Calculated properties

ordered Ta0.5Nb0.5C (R3m), (11-20) face, d_slab = 9.3 Å
functional: r2SCAN
mean nearest-neighbor separation: 2.118 Å
distance between the top and bottom atomic planes of the slab: 7.806 Å
shortest interatomic distance d_min: 2.049 Å

CrTiN (P4/nmm), (100) face, d_slab = 4.4 Å
functional: PBEsol
remark: doubtful
mean nearest-neighbor separation: 1.933 Å
distance between the top and bottom atomic planes of the slab: 2.959 Å
shortest interatomic distance d_min: 1.876 Å